DFT results

Q: What does r2SCAN meta-GGA give for Ni3MgB2 [P6222]?
A: The D_calc is 6.26 g/cc, the formation energy with respect to competing phases is -118 meV atom⁻¹, the crystal binding energy relative to isolated atoms is 5.07 eV per atom and the DOS at the Fermi level is 0.21 per eV per atom.

Task: estimate the r2SCAN+U result for V2SiO5 [Fddd].
Answer: D_calc 3.88 g/cc and formation energy with respect to competing phases -16 meV atom⁻¹

Q: What does r2SCAN+rVV10 give for CsH4BO4 [C2]?
A: The D_calc is 3.09 g/cc, the formation energy with respect to competing phases is 40 meV atom⁻¹ and the crystal binding energy relative to isolated atoms is 4.42 eV per atom.

Task: estimate the r2SCAN+D4 result for GeP (germanium phosphide) [P4/mmm].
Answer: D_calc 4.85 g/cc and DOS at the Fermi level 0.243 per eV per atom
As measured, GeP (tetragonal high-pressure phase (distorted NaCl), quenched, I4mm) has a density of 4.9 g/cm³ (X-ray density).

Q: What does r2SCAN+rVV10 give for ZnPdF6 [R-3]?
A: The D_calc is 5.08 g/cc, the formation energy with respect to competing phases is -80 meV atom⁻¹ and the crystal binding energy relative to isolated atoms is 3.36 eV per atom.
In experiments on it, the density is 4.9 g/cm³ (LiSbF6 type, X-ray).

Q: What does r2SCAN meta-GGA give for ThLi2Ge2 [P4/nmm] (without spin polarization)?
A: The D_calc is 6.92 g/cc, the crystal binding energy relative to isolated atoms is 3.96 eV per atom and the DOS at the Fermi level is 0.16 per eV per atom.

Q: What does r2SCAN meta-GGA give for RhCo2Mn2Sb [P4mm]?
A: The D_calc is 9.28 g/cc, the crystal binding energy relative to isolated atoms is 4.27 eV per atom and the DOS at the Fermi level is 0.25 per eV per atom.

Task: estimate the r2SCAN+rVV10 result for InAl4As5 [Cc].
Answer: D_calc 4.19 g/cc, formation energy with respect to competing phases 9 meV atom⁻¹ and crystal binding energy relative to isolated atoms 3.84 eV per atom

Task: estimate the r2SCAN meta-GGA result for NaAsTeO6 [P312].
Answer: D_calc 4.78 g/cc, formation energy with respect to competing phases -59 meV atom⁻¹ and crystal binding energy relative to isolated atoms 3.97 eV per atom

Q: What does r2SCAN meta-GGA give for CrK2Te2 [C2/m]?
A: The D_calc is 3.51 g/cc, the formation energy with respect to competing phases is 32 meV atom⁻¹, the crystal binding energy relative to isolated atoms is 2.84 eV per atom and the DOS at the Fermi level is 0.16 per eV per atom.

Q: What does r2SCAN meta-GGA give for TiV4C4 [I4/m]?
A: The D_calc is 5.47 g/cc, the formation energy with respect to competing phases is 31 meV atom⁻¹, the crystal binding energy relative to isolated atoms is 6.67 eV per atom and the DOS at the Fermi level is 0.57 per eV per atom.

Q: What does r2SCAN+U give for CoGeWO6 [P42nm]?
A: The D_calc is 7.31 g/cc and the formation energy with respect to competing phases is 50 meV atom⁻¹.

Task: estimate the rev-vdW-DF2 result for MoNCl3 (molybdenum nitride trichloride) [P42nm].
Answer: D_calc 3.15 g/cc and formation energy with respect to competing phases 99 meV atom⁻¹
In the lab, MoNCl3 (P-1) shows a density of 2.93 g/cm³ (X-ray density).

Q: What does r2SCAN meta-GGA give for AlGaCu4Mn2 [P4/mmm]?
A: The D_calc is 7.40 g/cc, the formation energy with respect to competing phases is 22 meV atom⁻¹, the crystal binding energy relative to isolated atoms is 3.74 eV per atom and the DOS at the Fermi level is 0.31 per eV per atom.

Task: estimate the r2SCAN meta-GGA result for WOsLiO6 [R3].
Answer: D_calc 7.91 g/cc, formation energy with respect to competing phases 48 meV atom⁻¹, crystal binding energy relative to isolated atoms 5.69 eV per atom and DOS at the Fermi level 0.15 per eV per atom

Q: What does DFT (PBE) give for Nb2ZrB4 [Immm]?
A: The D_calc is 6.94 g/cc, the formation energy with respect to competing phases is 21 meV atom⁻¹, the crystal binding energy relative to isolated atoms is 7.33 eV per atom and the DOS at the Fermi level is 0.16 per eV per atom.

Task: estimate the rev-vdW-DF2 result for CdTlO2Cl [P21/m] (without spin polarization).
Answer: D_calc 7.08 g/cc and DOS at the Fermi level 0.021 per eV per atom

Task: estimate the r2SCAN meta-GGA result for LaCuSeS [P21/c].
Answer: D_calc 5.98 g/cc, formation energy with respect to competing phases -24 meV atom⁻¹ and crystal binding energy relative to isolated atoms 4.97 eV per atom

Q: What does r2SCAN+rVV10 give for RuBaO2N [Cmcm]?
A: The D_calc is 6.58 g/cc, the formation energy with respect to competing phases is 306 meV atom⁻¹, the crystal binding energy relative to isolated atoms is 5.24 eV per atom and the DOS at the Fermi level is 0.44 per eV per atom.

Q: What does r2SCAN+U give for La2FeMoO8 [I-4]?
A: The D_calc is 5.58 g/cc and the formation energy with respect to competing phases is 89 meV atom⁻¹.

Q: What does r2SCAN meta-GGA give for rhombohedral AlLiK2F6 [R-3m]?
A: The D_calc is 3.04 g/cc, the formation energy with respect to competing phases is -37 meV atom⁻¹ and the crystal binding energy relative to isolated atoms is 4.70 eV per atom.
As measured, AlLiK2F6 (high-temperature form, P3m1) has a density of 2.996 g/cm³ (single crystal, directly measured density).

Q: What does r2SCAN+rVV10 give for InLuRb2Br6 [Pc]?
A: The D_calc is 4.35 g/cc, the formation energy with respect to competing phases is 24 meV atom⁻¹ and the crystal binding energy relative to isolated atoms is 3.56 eV per atom.

Q: What does r2SCAN meta-GGA give for Te5O4F22 [I4/mmm]?
A: The D_calc is 2.84 g/cc, the formation energy with respect to competing phases is 18 meV atom⁻¹ and the crystal binding energy relative to isolated atoms is 3.31 eV per atom.

Task: estimate the r2SCAN+rVV10 result for CuY2Te3Cl [P3m1].
Answer: D_calc 5.35 g/cc, formation energy with respect to competing phases 89 meV atom⁻¹ and crystal binding energy relative to isolated atoms 4.53 eV per atom

Task: estimate the r2SCAN meta-GGA result for BaSrZr2O3N2 [P4mm].
Answer: D_calc 5.60 g/cc, formation energy with respect to competing phases 15 meV atom⁻¹ and crystal binding energy relative to isolated atoms 6.39 eV per atom

Q: What does DFT (PBE) give for Be3B2O3N2 [Pmn21]?
A: The D_calc is 3.16 g/cc, the formation energy with respect to competing phases is 97 meV atom⁻¹ and the crystal binding energy relative to isolated atoms is 6.41 eV per atom.

Q: What does r2SCAN meta-GGA give for Ta2BaCs2O7 [I4/mmm]?
A: The D_calc is 7.33 g/cc, the formation energy with respect to competing phases is -32 meV atom⁻¹ and the crystal binding energy relative to isolated atoms is 6.21 eV per atom.

Q: What does DFT (PBE) give for Al2ZrSc3Si4 [Amm2]?
A: The D_calc is 3.75 g/cc, the formation energy with respect to competing phases is 29 meV atom⁻¹, the crystal binding energy relative to isolated atoms is 5.06 eV per atom and the DOS at the Fermi level is 0.46 per eV per atom.

Task: estimate the r2SCAN+rVV10 result for Ni5V2O10F2 [P-1].
Answer: D_calc 4.90 g/cc and crystal binding energy relative to isolated atoms 5.23 eV per atom

Task: estimate the r2SCAN meta-GGA result for Mn3MgCuO8 [C2/m].
Answer: D_calc 4.54 g/cc and crystal binding energy relative to isolated atoms 4.74 eV per atom

Q: What does r2SCAN meta-GGA give for Re2NiOs [Ama2]?
A: The D_calc is 19.23 g/cc, the crystal binding energy relative to isolated atoms is 7.03 eV per atom and the DOS at the Fermi level is 0.50 per eV per atom.

Task: estimate the r2SCAN+U result for MnVO7P [P1].
Answer: D_calc 3.61 g/cc and formation energy with respect to competing phases 52 meV atom⁻¹